Calculated properties

| Crystal | Space group | System | Theory | Remark | Formation energy [eV] |
|---|---|---|---|---|---|
| monoclinic Al3 As1 In1 P3 | Cm, No. 8 | neutral point defect Va$_{In}$, 48-atom cell, from the pure elements | HSE | doubtful | 4.9 |